Crystal; Space group; Case; Functional; Remark; Result
α-GaN; -; Ge–Li complex (Ge_Ga–Li_Ga), net spin 2 μB at charge +1 and 1 μB at charge 0; DFT-r2SCAN; "one charge would lose its carrier to a band; from an extrapolated curve; such values missed their lab check"; "relaxation energy in charge state +1, from the equilibrium geometry of charge state 0 0.23 eV; SHR in charge state +1, from the geometry of charge state 0 5.8"
ZnGaInO4; P2/m, No. 10; N–Sn complex (N_O–Sn_In), with its cations ordered, on the In site with 6 O neighbours at a mean 2.19 Å and the O site with 3 In + 1 Zn neighbours at a mean 2.12 Å, net spin 2 μB at charge +2 and 1 μB at charge +1, in a metastable form at charge +1; HISS; "one charge is never the lowest (negative U); the pair isn't bound at some charges; such values missed their lab check"; "relaxation energy in charge state +2, from the equilibrium geometry of charge state +1 1.07 eV; SHR in charge state +2, from the geometry of charge state +1 39; effective phonon energy at charge +2, +2/+1 configuration coordinate 23 meV; relaxation energy in charge state +1, from the equilibrium geometry of charge state +2 1.33 eV; SHR in charge state +1, from the geometry of charge state +2 40; effective phonon energy at charge +1, +2/+1 configuration coordinate 29 meV"
zinc-blende InP; F-43m; In on P's site, net spin 1 μB at charge -1 and 0 μB at charge -2; DD-r2SCAN; such values missed their lab check; "relaxation energy in charge state -1, from the equilibrium geometry of charge state -2 0.23 eV; SHR in charge state -1, from the geometry of charge state -2 16; effective phonon energy at charge -1, -1/-2 configuration coordinate 13 meV; relaxation energy in charge state -2, from the equilibrium geometry of charge state -1 0.25 eV; SHR in charge state -2, from the geometry of charge state -1 16; effective phonon energy at charge -2, -1/-2 configuration coordinate 14 meV"
monoclinic ZrO2; -; Cu on the Zr site, net spin 1 μB at charge 0 and 0 μB at charge -1; DFT-r2SCAN; "the spin is unsure; from an extrapolated curve; such values missed their lab check"; "relaxation energy in charge state 0, from the equilibrium geometry of charge state -1 0.93 eV; SHR in charge state 0, from the geometry of charge state -1 24"
A-type La2O3; -; C on the La site, net spin 1 μB at charge -2 and 2 μB at charge -3, in a metastable form at charge -2; DFT-r2SCAN; "one charge is never the lowest (negative U); the same atoms are lower as another defect; such values missed their lab check"; "relaxation energy in charge state -2, from the equilibrium geometry of charge state -3 1.19 eV; SHR in charge state -2, from the geometry of charge state -3 46; effective phonon energy at charge -2, -2/-3 configuration coordinate 22 meV; relaxation energy in charge state -3, from the equilibrium geometry of charge state -2 1.09 eV; SHR in charge state -3, from the geometry of charge state -2 31; effective phonon energy at charge -3, -2/-3 configuration coordinate 30 meV"
β-Si3N4; P63/m; vacancy of N next to interstitial H, on the N site with 3 Si neighbours at a mean 1.73 Å, net spin 1 μB at charge +1 and 0 μB at charge 0, in a metastable form at charge +1; DD-r2SCAN; "one charge is never the lowest (negative U); such values missed their lab check"; "relaxation energy in charge state +1, from the equilibrium geometry of charge state 0 1.49 eV; SHR in charge state +1, from the geometry of charge state 0 38; effective phonon energy at charge +1, +1/0 configuration coordinate 35 meV; relaxation energy in charge state 0, from the equilibrium geometry of charge state +1 1.80 eV; SHR in charge state 0, from the geometry of charge state +1 36; effective phonon energy at charge 0, +1/0 configuration coordinate 47 meV"
wurtzite ZnO; P63mc; Ga on Zn's site next to a vacancy of O, net spin 0 μB at charge +3 and 1 μB at charge +2, in a metastable form at charge +3; DD-r2SCAN; "one charge is never the lowest (negative U); the pair isn't bound at some charges; from an extrapolated curve; such values missed their lab check"; "relaxation energy in charge state +2, from the equilibrium geometry of charge state +3 1.23 eV; SHR in charge state +2, from the geometry of charge state +3 53"
zincblende BP; F-43m, No. 216; Zn on the B site; DFT-HSE06; "unreliable, as a larger cell changes the relaxation energy greatly; not checked against measurements"; relaxation energy E_rel (electron capture, initial charge 0) 0.18 eV
sapphire (Al2O3); -; N–vacancy complex (N_O–Va_O), net spin 0 μB at charge +1 and 1 μB at charge 0; DD-r2SCAN; such values missed their lab check; "relaxation energy in charge state +1, from the equilibrium geometry of charge state 0 1.59 eV; SHR in charge state +1, from the geometry of charge state 0 26; effective phonon energy at charge +1, +1/0 configuration coordinate 54 meV; relaxation energy in charge state 0, from the equilibrium geometry of charge state +1 1.58 eV; SHR in charge state 0, from the geometry of charge state +1 26; effective phonon energy at charge 0, +1/0 configuration coordinate 53 meV"
wurtzite AlN; P6_3mc, No. 186; Zn–vacancy complex (Zn_Al–Va_Al), net spin 2 μB at charge -2 and 1 μB at charge -3, in a metastable form at charge -3; DD-r2SCAN; "the pair isn't bound at some charges; such values missed their lab check"; "relaxation energy in charge state -2, from the equilibrium geometry of charge state -3 0.79 eV; SHR in charge state -2, from the geometry of charge state -3 11; effective phonon energy at charge -2, -2/-3 configuration coordinate 61 meV; relaxation energy in charge state -3, from the equilibrium geometry of charge state -2 0.85 eV; SHR in charge state -3, from the geometry of charge state -2 12; effective phonon energy at charge -3, -2/-3 configuration coordinate 67 meV"
beta-Ga2O3; -; Ca–vacancy complex (Ca_Ga–Va_O), on the Ga site with 4 O neighbours at a mean 1.84 Å and the O site with 3 Ga neighbours at a mean 1.91 Å, net spin 2 μB at charge +3 and 1 μB at charge +2; DFT-HSE06; "from an extrapolated curve; such values missed their lab check"; "relaxation energy in charge state +3, from the equilibrium geometry of charge state +2 1.16 eV; SHR in charge state +3, from the geometry of charge state +2 31"
cubic diamond (C); -; Al-vacancy complex (Al_C–Va_C), net spin 0 μB at charge +1 and 1 μB at charge 0; HISS; such values missed their lab check; "relaxation energy in charge state +1, from the equilibrium geometry of charge state 0 0.26 eV; SHR in charge state +1, from the geometry of charge state 0 3.8; effective phonon energy at charge +1, +1/0 configuration coordinate 69 meV; relaxation energy in charge state 0, from the equilibrium geometry of charge state +1 0.27 eV; SHR in charge state 0, from the geometry of charge state +1 3.5; effective phonon energy at charge 0, +1/0 configuration coordinate 78 meV"
3C-GaP; -; As on the Ga site, net spin 0 μB at charge 0 and 1 μB at charge -1; DD-r2SCAN; such values missed their lab check; "relaxation energy in charge state 0, from the equilibrium geometry of charge state -1 0.67 eV; SHR in charge state 0, from the geometry of charge state -1 38; effective phonon energy at charge 0, 0/-1 configuration coordinate 17 meV; effective phonon energy at charge -1, 0/-1 configuration coordinate 9 meV"
beta-SiC; -; Co on the Si site, net spin 3 μB at charge 0 and 4 μB at charge -1, in a metastable form at charge 0; DD-r2SCAN; "the spin is unsure; such values missed their lab check"; "relaxation energy in charge state 0, from the equilibrium geometry of charge state -1 0.29 eV; SHR in charge state 0, from the geometry of charge state -1 4.6; effective phonon energy at charge 0, 0/-1 configuration coordinate 53 meV; relaxation energy in charge state -1, from the equilibrium geometry of charge state 0 0.33 eV; SHR in charge state -1, from the geometry of charge state 0 4.9; effective phonon energy at charge -1, 0/-1 configuration coordinate 58 meV"
monoclinic HfO2; P2_1/c, No. 14; La–Cu complex (La_Hf–Cu_i), net spin 0 μB at charge 0 and 1 μB at charge -1, in a metastable form at charge 0; DFT-r2SCAN; "one charge is never the lowest (negative U); such values missed their lab check"; "relaxation energy in charge state 0, from the equilibrium geometry of charge state -1 1.20 eV; SHR in charge state 0, from the geometry of charge state -1 31; effective phonon energy at charge 0, 0/-1 configuration coordinate 33 meV; effective phonon energy at charge -1, 0/-1 configuration coordinate 28 meV"
ZB GaAs; -; Zn–vacancy complex (Zn_Ga–Va_As), net spin 0 μB at charge 0 and 1 μB at charge -1, in a metastable form at charge 0; DFT-r2SCAN; "one charge is never the lowest (negative U); such values missed their lab check"; "relaxation energy in charge state 0, from the equilibrium geometry of charge state -1 0.35 eV; SHR in charge state 0, from the geometry of charge state -1 30; effective phonon energy at charge 0, 0/-1 configuration coordinate 11 meV; relaxation energy in charge state -1, from the equilibrium geometry of charge state 0 0.47 eV; SHR in charge state -1, from the geometry of charge state 0 39; effective phonon energy at charge -1, 0/-1 configuration coordinate 12 meV"